DFT results

* intermediate in the aqueous oxidation of the Si-Sb bond of SiH2(OH)-SbH2 (a cluster model of antimony-doped silicon) by H2O2 with HCl, 3 further explicit waters, etchant at 1 mol/L, its parts already together, multistep oxidation; at this point: adduct: ωB97M-V/SMD//B3LYP-D4 Si-Sb Wiberg bond order (bond to the leaving group) 0.97, intrinsic atomic orbital charge on the central Si 0.81 e, intrinsic atomic orbital charge on the leaving Sb 0.21 e